Computed values

| Crystal | Symmetry | System | Method | Remark | Initial-state N 1s core-level binding energy shift relative to the pristine crystal for an atom 1.2 Å from the defect center [eV] | Initial-state N 1s core-level binding energy shift relative to the pristine crystal for an atom 2.2 Å from the defect center [eV] | Initial-state EB(defective) − EB(pristine) for N 1s, averaged over 2 atoms 2.6 Å from the defect center [eV] | Initial-state EB(defective) − EB(pristine) for N 1s, averaged over 2 atoms 3.2 Å from the defect center [eV] | Initial-state N 1s core-level binding energy shift relative to the pristine crystal for an atom 3.5 Å from the defect center [eV] | Initial-state N 1s core-level binding energy shift relative to the pristine crystal for an atom 4.5 Å from the defect center [eV] |
|---|---|---|---|---|---|---|---|---|---|---|
| wurtzite gallium mononitride | P63mc, no. 186 | scandium-tin pair (Sc_{Ga}–Sn_{Ga}), in the q = +1 charge state | r²SCAN | such values missed their lab check | 0.46 | 0.04 | 0.80 | -0.17 | 0.78 | 0.44 |